First-principles data

N on the Ga site in trigonal ordered Ga0.5Al0.5N (P3m1) was studied in HSE06, where its ε(+2/+1) − E_v equals 0.84 eV, its E_c − ε(+2/+1) equals 3.37 eV, its ε(+1/0) − E_v equals 1.99 eV and its donor ionization energy (+1/0) equals 2.22 eV.

Within r²SCAN, tetragonal Ca4SrBa4(100) surface (I4/mmm) (outermost layer 2 Ca, subsurface Ba) is found to have an E_vac − E_F of 2.54 eV.

Within r²SCAN with HSE06 band edges, a missing O atom in rhombohedral CaZrS3O12 (R3c) (18b position, fractional coordinates 0.03, 0.21, 0.56, optimal growth conditions for forming the defect) (remark: further charges may be stable) is found to have a formation energy (E_F = E_g/2) of 0.60 eV.

Within r²SCAN with HSE06 band edges, a native Sb interstitial in cubic Cu3Y3Sb4 (I-43d) is found to have an ε(+1/0) − E_v of 0.62 eV and a donor ionization energy (+1/0) of 0.01 eV.

The (110) surface of Nb3In (Pm-3n) (ending in half a plane of In over Nb) was studied in r²SCAN, where its vertical relaxation of surface indium (negative towards the centre of the slab) equals 0.01 Å.

Within r²SCAN+rVV10, tetragonal Ba2As(001) surface (I4/mmm) (outermost layer half a layer of Ba, subsurface As) is found to have a scalar surface stress ½ Tr f (positive if tensile) of 1.8 N/m.

O on N's site in Sr3Co(CN)3 (P63/m) was studied in r²SCAN with HSE06 band edges, where its number of unpaired electrons per defect of charge +1 equals 0.00, its number of unpaired electrons per defect of charge 0 equals 1 and its number of unpaired electrons per defect of charge -1 equals 0.00.

Within HSE06, N on O's site in Zn2SnO4 (P4122) (site 8d at 0.26 0.48 0.99) is found to have an acceptor ionization energy (0/−1) of 1.83 eV and an E_c − ε(0/−1) of 1.49 eV.

Within r²SCAN, tetragonal Ru2CaGe2(001) surface (I4/mmm) (outermost layer half a layer of Ca, subsurface Ge) is found to have a vertical relaxation of surface calcium (negative towards the centre of the slab) of -0.37 Å.

Within r²SCAN with HSE06 band edges, N on O's site in Ba4Ti3O10 (Fmm2) (site 8d at 0.24 0 0.27) is found to have a number of unpaired electrons per defect of charge +1 of 2, a number of unpaired electrons per defect of charge 0 of 1 and a number of unpaired electrons per defect of charge -1 of 0.00.

Within r²SCAN, monoclinic Al9Ir2(111) surface (P21/c) (outermost layer Al, subsurface Al and 2 Al) is found to have an E_vac − E_F of 4.22 eV.

Within HSE06, Y on the Ta site in weberite-type TaY3O7 (C2221) is found to have an acceptor ionization energy (0/−1) of 0.89 eV, an E_c − ε(0/−1) of 4.26 eV, an ε(−1/−2) − E_v of 0.94 eV and an E_c − ε(−1/−2) of 4.21 eV.

Within r²SCAN with HSE06 band edges, Zn vacancy in Cd2ZnO3 (Imm2) (remark: further charges may be stable) is found to have an ε(+2/0) − E_v of 0.44 eV, an E_c − ε(+2/0) of 0.82 eV, an ε(0/−2) − E_v of 1.20 eV and an E_c − ε(0/−2) of 0.06 eV.

Substitutional La on the Sr site in aragonite-type strontium carbonate (under the most favorable growth conditions for the defect) was studied in r²SCAN with HSE06 band edges, where its formation energy in the +1 charge state with the Fermi level at the valence band maximum equals -3.10 eV, its formation energy in the 0 charge state with the Fermi level at the valence band maximum equals 2.23 eV and its formation energy in the -1 charge state with the Fermi level at the valence band maximum equals 6.06 eV.

Within PBE0, substitutional Ga on the Zn site next to substitutional N on the O site in ZnO (zinc oxide) is found to have a binding energy E_b ((Ga_Zn-N_O)^• from Ga_Zn^• + N_O^×, energy released on pairing) of 0.15 eV and a binding energy E_b ((Ga_Zn-N_O)^× from Ga_Zn^• + N_O′, energy released on pairing) of 0.98 eV.

Within r²SCAN, cubic GaY3C(110) surface (Pm-3m) (outermost layer half a layer of Y, subsurface YGaC) is found to have a vertical relaxation of surface yttrium (negative towards the centre of the slab) of -0.52 Å.

Substitutional Cl on the S site in monoclinic ordered AgTe0.5S1.5 (Cc) (crystallographic site 4a located at 0.26, 0.46, 0.68) was studied in DD-RSH-CAM, where its ε(+1/0) − E_v equals 1.34 eV, its donor ionization energy (+1/0) equals 1.24 eV, its acceptor ionization energy (0/−1) equals 1.45 eV and its E_c − ε(0/−1) equals 1.14 eV.

Within r²SCAN, NASICON-type AgSn2P3O12(10-14) surface (outermost layer O, subsurface O and Sn, from the bulk band edges) is found to have a valence band maximum below the vacuum level of 7.37 eV.

A missing Rb atom in monoclinic RbZnH2Se2O6Cl (P2/c) was studied in r²SCAN with HSE06 band edges (remark: further charges may be stable), where its number of unpaired electrons per defect of charge 0 equals 1 and its number of unpaired electrons per defect of charge -1 equals 0.00.

Within DD-RSH-CAM, La on Ca's site in Ca2PdO4 (Pbam) (remark: further charges may be stable) is found to have an ε(+1/0) − E_v of 2.13 eV and a donor ionization energy (+1/0) of 1.39 eV.

Within r²SCAN, a self-trapped electron polaron in monoclinic ordered BeSnAs1.5P0.5 (C2) (remark: no self-trapped carrier was found) is found to have an E_ST of 0.00 eV.

Within r²SCAN, the (211) surface of Fe5Al8 (I-43m) (ending in FeAl over 2 Al) is found to have an E_vac − E_F of 4.39 eV.

The (001) surface of YMg5Rh (Cmcm) (ending in half a plane of Mg over Mg and Mg) was studied in r²SCAN, where its vertical relaxation of surface magnesium (negative towards the centre of the slab) equals -0.25 Å.

Within r²SCAN+U, triclinic V4OF11(010) surface (P1) (outermost layer 2 F, subsurface V2F2, from the bulk band edges) is found to have a valence band maximum below the vacuum level of 7.33 eV.

Within r²SCAN+rVV10, monoclinic C12H6KN4O2S(010) surface (P21/m) (outermost layer O, subsurface KC12N4H6S) is found to have a vertical relaxation of surface oxygen (negative towards the centre of the slab) of -0.22 Å.

hexagonal SnCuNd3S7(11-20) surface (P63) (outermost layer Nd, subsurface half a layer of Nd and 2 S, from the bulk band edges) was studied in HSE06 (remark: 4f levels left out), where its electron affinity χ equals 1.79 eV.

Within RPA+ on HSE06's orbitals, diffusion of Al-site Mg via Al vacancies in Al2O3 (alumina) (θ-phase, q = -4) (remark: this method missed its lab check) is found to have a migration barrier along [0 1 0] of 2.71 eV.

Within r²SCAN with HSE06 band edges, substitutional Zr on the Y site in rhombohedral YRbO2 (R-3m) (remark: further charges may be stable) is found to have a zero-phonon line for hole capture in charge state 0 of 4.60 eV, a reorganisation energy λ for hole capture by a centre of charge 0 of 0.97 eV, a mean phonon energy ħω for hole capture at q = 0 of 59 meV, a lower-bound estimate of the Huang–Rhys parameter S for hole trapping in charge state 0 of 16.3, a crossing-point barrier for nonradiative multiphonon hole capture by the center in charge state 0 of 3.41 eV and a vertical emission energy for radiative hole capture by the 0 state of 3.63 eV.

Within r²SCAN, a self-trapped hole polaron in cubic ordered ZnTe0.125Se0.875 (F-43m) (remark: no self-trapped carrier was found) is found to have an E_ST of 0.00 eV.

rhombohedral GdCsS2(10-11) surface (R-3m) (outermost layer half a layer of Cs, subsurface S, from the bulk band edges) was studied in HSE06, where its electron affinity χ equals 1.56 eV.

Substitutional Sb on the Sn site in tetragonal Al2SnB2O6F2 (I41/amd) was studied in HSE06 (remark: further charges may be stable), where its ε(−2/−3) − E_v equals 4.97 eV and its E_c − ε(−2/−3) equals 0.36 eV.

Ga_i migration in MgO (magnesium oxide) (q = +3) was studied in r²SCAN, where its energy barrier for three-dimensional migration equals 0.74 eV.